Ti7Zn2In3 (space group No. 69)
functional: DFT (r2SCAN)
density of electronic states at εF: 0.54 per eV per atom

ordered Ga0.5Al0.5 (space group No. 12)
functional: DFT (r2SCAN)
density of electronic states at εF: 0.39 per eV per atom

Mg2CrH6 (space group Fm-3m)
functional: DFT (r2SCAN)
density of electronic states at εF: 0.18 per eV per atom

Ba3Zn4In2 (space group C2/m)
functional: DFT (r2SCAN)
density of electronic states at εF: 0.74 per eV per atom

Zr6Ir7Ga16 (space group Fm-3m)
functional: DFT (r2SCAN)
density of electronic states at εF: 0.49 per eV per atom

Sc6PtSe2 (space group No. 189)
functional: DFT (r2SCAN)
density of electronic states at εF: 1.01 per eV per atom

Mo4ZnGaC2 (space group No. 187)
functional: DFT (r2SCAN)
density of electronic states at εF: 0.46 per eV per atom

MgZn6Ga12 (space group No. 148)
functional: DFT (r2SCAN)
density of electronic states at εF: 0.31 per eV per atom

AgZn5Al (space group No. 15)
functional: DFT (r2SCAN)
density of electronic states at εF: 0.21 per eV per atom

SrLaTe2 (space group No. 166)
functional: r2SCAN+rVV10
density of electronic states at εF: 0.49 per eV per atom

Ti4CuAg (space group No. 123)
functional: DFT (r2SCAN)
density of electronic states at εF: 0.57 per eV per atom

AgTe2S (space group Cm)
functional: r2SCAN+rVV10
density of electronic states at εF: 0.32 per eV per atom